Calculations on the (010) facet of Ga₂Rh₂Sr (Fddd, orthorhombic) (10.5 Å thick film) with HSE06 (remark: doubtful: it includes the strain energy of another functional's geometry) yield a surface energy of 1.46 J/m2.

With HISS, we obtain for Ir₆Ti₂B (P4/mmm, tetragonal) a density of states within about 0.4 eV of the Fermi level of 0.249 states/eV per atom.

Calculations on PbGe3Te12 (I4/mmm) with PET-MAD-S 1.6 (machine-learned potential) (remark: doubtful: the cell and its end members may not have kept one structure) yield an energy of mixing from PbTe3 and GeTe3 in the P4/mmm structure of 0.348 meV/atom.

Calculations on S substituting for Te in In4BiTe2 (I41/amd) (1 in 8) with LDA yield a substitution energy of -0.39 eV.

Calculations on the (001) facet of In₂IrO₆ (P4₂/mnm, tetragonal) (19.7 Å thick film) with HSE06 yield a net magnetic moment of 0.22 μB/atom.

Calculations on a neutral Mg vacancy (site 2 of 3) in Mg5Y6Bi (Immm) (24-atom cell) with r2SCAN yield a mean outward shift of the defect site's first shell of neighbours of -0.118 Å and a largest shift of a host atom of 0.148 Å.

Calculations on NiCoZrHf (Amm2, orthorhombic) with PBEsol yield a lowest optical phonon at the zone centre (negative if imaginary) of 110.3 cm⁻¹.

Calculations on the (111) facet of TaH₂ (Fm3̄m, cubic) (10.4 Å thick film) with r2SCAN+SOC yield a density of states within about 0.2 eV of the Fermi level of 0.440 states/eV per atom.

With r2SCAN+rVV10, we obtain for Os substituting for Fe in LiNbFeSn (F-43m) (1 in 8) a theoretical widest gap near the Fermi level of 0.751 eV and a theoretical gap between filled and empty levels of 0.751 eV.

With HSE06, we obtain for the (110) facet of Zr₄CN₃ (P4/mmm, tetragonal) (6.9 Å thick film) (remark: doubtful) a density of states within about 0.2 eV of the Fermi level of 0.183 states/eV per atom.

Calculations on Nb₂S (C2/m, monoclinic) with SG4 yield a theoretical band gap of 0.00 eV.

With HSE06, we obtain for the (010) facet of SnGaBa₂As (P2₁/m, monoclinic) (6.9 Å thick film) an electron affinity of 3.32 eV.